formula; symmetry; method; result
Zr2FeCu; P4/mmm; DFT (r2SCAN); "4d-projected local density of states at the Fermi level per eV per zirconium atom 0.85; 3d-projected local density of states at the Fermi level per eV per iron atom 0.72; 3d-projected local density of states at the Fermi level per eV per copper atom 0.20"
BaInSn3; Cmcm; DFT (r2SCAN); "5d-projected local density of states at the Fermi level per eV per barium atom 0.28; 5s-projected local density of states at the Fermi level per eV per indium atom 0.038; 5p-projected local density of states at the Fermi level per eV per indium atom 0.16; 5s-projected local density of states at the Fermi level per eV per tin atom 0.071; 5p-projected local density of states at the Fermi level per eV per tin atom 0.37"
LaMg6Zn2; P4/mmm; DFT (r2SCAN); "5d-projected local density of states at the Fermi level per eV per lanthanum atom 1.43; 4f-projected local density of states at the Fermi level per eV per lanthanum atom 0.11; 3d-projected local density of states at the Fermi level per eV per zinc atom 0.008"
CaCu9Al4; I4/mcm; DFT (r2SCAN); "3d-projected local density of states at the Fermi level per eV per calcium atom 0.50; 3d-projected local density of states at the Fermi level per eV per copper atom 0.12; 3p-projected local density of states at the Fermi level per eV per aluminum atom 0.66"
LaYAu; P4/nmm; DFT (r2SCAN); "5d-projected local density of states at the Fermi level per eV per lanthanum atom 1.09; 4f-projected local density of states at the Fermi level per eV per lanthanum atom 0.094; 4d-projected local density of states at the Fermi level per eV per yttrium atom 0.86; 5d-projected local density of states at the Fermi level per eV per gold atom 0.057"
Rh5Zn; C2/m; DFT (r2SCAN); "4d-projected local density of states at the Fermi level per eV per rhodium atom 1.36; 3d-projected local density of states at the Fermi level per eV per zinc atom 0.030"
CrMnNi2; I-4m2; DFT (r2SCAN); "3d-projected local density of states at the Fermi level per eV per chromium atom 1.02; 3d-projected local density of states at the Fermi level per eV per manganese atom 0.38; 3d-projected local density of states at the Fermi level per eV per nickel atom 1.18"
ZrWMo14; Cmmm; DFT (r2SCAN); "4d-projected local density of states at the Fermi level per eV per zirconium atom 0.23; 5d-projected local density of states at the Fermi level per eV per tungsten atom 0.34; 4d-projected local density of states at the Fermi level per eV per molybdenum atom 0.44"
Pd9Sn2Te; P4/mmm; DFT (r2SCAN); "4d-projected local density of states at the Fermi level per eV per palladium atom 0.29; 5s-projected local density of states at the Fermi level per eV per tin atom 0.041; 5p-projected local density of states at the Fermi level per eV per tin atom 0.23; 5s-projected local density of states at the Fermi level per eV per tellurium atom 0.047; 5p-projected local density of states at the Fermi level per eV per tellurium atom 0.90"
CsEuS2; R-3m; r²SCAN+rVV10; "5d-projected local density of states at the Fermi level per eV per europium atom 0.032; 4f-projected local density of states at the Fermi level per eV per europium atom 1.73; 3p-projected local density of states at the Fermi level per eV per sulfur atom 0.40"
dimanganese nitride; P4_2/mnm; DFT (r2SCAN); "3d-projected local density of states at the Fermi level per eV per manganese atom 0.32; 2p-projected local density of states at the Fermi level per eV per nitrogen atom 0.079"
tetragonal molybdenum(IV) oxide; -; r²SCAN+U; "4d-projected local density of states at the Fermi level per eV per molybdenum atom 0.18; 2p-projected local density of states at the Fermi level per eV per oxygen atom 0.054"
ScNi4Ga2; Fmmm; DFT (r2SCAN); "3d-projected local density of states at the Fermi level per eV per scandium atom 0.63; 3d-projected local density of states at the Fermi level per eV per nickel atom 0.83; 4s-projected local density of states at the Fermi level per eV per gallium atom 0.049; 4p-projected local density of states at the Fermi level per eV per gallium atom 0.40"
ThAu2Ge2; I4/mmm; DFT (r2SCAN); "6d-projected local density of states at the Fermi level per eV per thorium atom 0.35; 5f-projected local density of states at the Fermi level per eV per thorium atom 0.42; 5d-projected local density of states at the Fermi level per eV per gold atom 0.064; 4s-projected local density of states at the Fermi level per eV per germanium atom 0.042; 4p-projected local density of states at the Fermi level per eV per germanium atom 0.17"
Mg3Pt2In; Fd-3m; DFT (r2SCAN); "5d-projected local density of states at the Fermi level per eV per platinum atom 0.24; 5s-projected local density of states at the Fermi level per eV per indium atom 0.076; 5p-projected local density of states at the Fermi level per eV per indium atom 0.86"
Cu3SnSe3S; Cm; DFT (r2SCAN); "3d-projected local density of states at the Fermi level per eV per copper atom 0.54; 5s-projected local density of states at the Fermi level per eV per tin atom 0.013; 5p-projected local density of states at the Fermi level per eV per tin atom 0.049; 4p-projected local density of states at the Fermi level per eV per selenium atom 0.54; 3p-projected local density of states at the Fermi level per eV per sulfur atom 0.38"
Ag3SeF2; Immm; DFT (r2SCAN); "4d-projected local density of states at the Fermi level per eV per silver atom 0.18; 4p-projected local density of states at the Fermi level per eV per selenium atom 0.65; 2p-projected local density of states at the Fermi level per eV per fluorine atom 0.075"
CuPt2Se4; P2/m; DFT (r2SCAN); "3d-projected local density of states at the Fermi level per eV per copper atom 0.028; 5d-projected local density of states at the Fermi level per eV per platinum atom 0.018; 4p-projected local density of states at the Fermi level per eV per selenium atom 0.023"
Ti2AgC; R-3m; DFT (r2SCAN); "3d-projected local density of states at the Fermi level per eV per titanium atom 1.00; 4d-projected local density of states at the Fermi level per eV per silver atom 0.097; 2p-projected local density of states at the Fermi level per eV per carbon atom 0.067"
CaScB4; P6/mmm; DFT (r2SCAN); "3d-projected local density of states at the Fermi level per eV per calcium atom 0.18; 3d-projected local density of states at the Fermi level per eV per scandium atom 0.32; 2p-projected local density of states at the Fermi level per eV per boron atom 0.14"
Sc4Zn3In; R-3m; DFT (r2SCAN); "3d-projected local density of states at the Fermi level per eV per scandium atom 1.33; 3d-projected local density of states at the Fermi level per eV per zinc atom 0.022; 5s-projected local density of states at the Fermi level per eV per indium atom 0.009; 5p-projected local density of states at the Fermi level per eV per indium atom 0.18"
TiPd4Al; C2/m; DFT (r2SCAN); "3d-projected local density of states at the Fermi level per eV per titanium atom 1.06; 4d-projected local density of states at the Fermi level per eV per palladium atom 0.21; 3p-projected local density of states at the Fermi level per eV per aluminum atom 0.35"
Sr3PdAu2; Cmmm; DFT (r2SCAN); "4d-projected local density of states at the Fermi level per eV per strontium atom 0.70; 4d-projected local density of states at the Fermi level per eV per palladium atom 0.087; 5d-projected local density of states at the Fermi level per eV per gold atom 0.038"
Zn3Ga4Al2; P3m1; DFT (r2SCAN); "3d-projected local density of states at the Fermi level per eV per zinc atom 0.010; 4s-projected local density of states at the Fermi level per eV per gallium atom 0.12; 4p-projected local density of states at the Fermi level per eV per gallium atom 0.29; 3p-projected local density of states at the Fermi level per eV per aluminum atom 0.29"
Ba3Mg2Sb4; C2/m; r²SCAN+rVV10; "5d-projected local density of states at the Fermi level per eV per barium atom 0.094; 5s-projected local density of states at the Fermi level per eV per antimony atom 0.008; 5p-projected local density of states at the Fermi level per eV per antimony atom 0.12"
Sr4PtIn; C2/c; DFT (r2SCAN); "4d-projected local density of states at the Fermi level per eV per strontium atom 0.62; 5d-projected local density of states at the Fermi level per eV per platinum atom 0.090; 5s-projected local density of states at the Fermi level per eV per indium atom 0.030; 5p-projected local density of states at the Fermi level per eV per indium atom 0.67"
Ta3NbGe2C2; P3m1; DFT (r2SCAN); "5d-projected local density of states at the Fermi level per eV per tantalum atom 0.38; 4d-projected local density of states at the Fermi level per eV per niobium atom 0.48; 4s-projected local density of states at the Fermi level per eV per germanium atom 0.024; 4p-projected local density of states at the Fermi level per eV per germanium atom 0.24; 2p-projected local density of states at the Fermi level per eV per carbon atom 0.085"
Pt5Cu3; Cmmm; DFT (r2SCAN); "5d-projected local density of states at the Fermi level per eV per platinum atom 0.87; 3d-projected local density of states at the Fermi level per eV per copper atom 0.29"
Nb3Mo2Rh; Cmmm; DFT (r2SCAN); "4d-projected local density of states at the Fermi level per eV per niobium atom 0.45; 4d-projected local density of states at the Fermi level per eV per molybdenum atom 0.44; 4d-projected local density of states at the Fermi level per eV per rhodium atom 0.66"
Zr3TaSi2; Fmm2; DFT (r2SCAN); "4d-projected local density of states at the Fermi level per eV per zirconium atom 0.52; 5d-projected local density of states at the Fermi level per eV per tantalum atom 0.51; 3p-projected local density of states at the Fermi level per eV per silicon atom 0.061"
Sr8Fe8O23; I4/mmm; r²SCAN+U; "4d-projected local density of states at the Fermi level per eV per strontium atom 0.002; 3d-projected local density of states at the Fermi level per eV per iron atom 0.075; 2p-projected local density of states at the Fermi level per eV per oxygen atom 0.085"
NpPN; Cmcm; DFT (r2SCAN); "6d-projected local density of states at the Fermi level per eV per neptunium atom 0.086; 5f-projected local density of states at the Fermi level per eV per neptunium atom 1.11; 3p-projected local density of states at the Fermi level per eV per phosphorus atom 0.16; 2p-projected local density of states at the Fermi level per eV per nitrogen atom 0.14"